| Crystal | System | Theory | WF [eV] |
|---|---|---|---|
| LaCu2In | slab model of the (110) surface, about 7 Å thick | revPBE | 2.7 |